First-principles data

crystal & case & method & remark & shortest N_ads–Ta_surf bond distance [Å] & largest Si-N bond length change upon adsorption [Å] & largest Si-H bond length change upon adsorption [Å] & largest C-N bond length change upon adsorption [Å] \\
\hline
SiH(NMe2)3 adsorbed on bare θ-TaN(0001), ending in Ta & coverage 1.12 per nm², intact & r2SCAN+rVV10 & the surface is metastable, as it has a lower form; at best metastable, as a reacted form is lower in r2SCAN+rVV10 & 2.29 & 0.166 & 0.055 & 0.034 \\